DFT results

ordered Sr0.25Ca0.75Mg2 [P3m1]
functional: PBE
remark: doubtful: it includes the strain energy of another functional's geometry
heat of formation: -0.13 eV/atom

ordered Ge0.5Si0.5O2 [Cmmm]
functional: PBEsol
heat of formation: -2.24 eV/atom

SnSi3 [P1]
functional: MACE-MPA-0 (machine-learned potential)
remark: doubtful
heat of formation: 0.23 eV/atom

MoReS4 [Cm]
functional: rVV10
remark: doubtful: it includes the strain energy of another functional's geometry
heat of formation: -0.66 eV/atom

PtPdGeSi [P21/m]
functional: PBE
heat of formation: -0.56 eV/atom

LuInScAlO6 [R3]
functional: PBEsol
heat of formation: -2.94 eV/atom

ordered W0.5Mo0.5Si2 [P2]
functional: r2SCAN
heat of formation: -0.33 eV/atom

MoSi2-type Ti2Zn [I4/mmm]
functional: PBEsol
heat of formation: -0.17 eV/atom

orthorhombic ditungsten carbide
functional: PET-OMat-S (machine-learned potential)
heat of formation: -0.04 eV/atom
expt.: W2C (phase not stated): formation enthalpy -6.3 kcal/mol, or -0.0911 eV/atom (298 K, combustion calorimetry)

wurtzite boron phosphide [P63mc]
functional: SevenNet-0+D3(BJ) (machine-learned potential)
heat of formation: -0.46 eV/atom
expt.: BP (cubic, F-43m): formation enthalpy -27.6 kcal/mol (298 K)

In2Ga2AlSb5 [Cm]
functional: TPSS
remark: doubtful: it includes the strain energy of another functional's geometry
heat of formation: -0.10 eV/atom

Al5Cu4Ni [C2/m]
functional: PBE
heat of formation: -0.30 eV/atom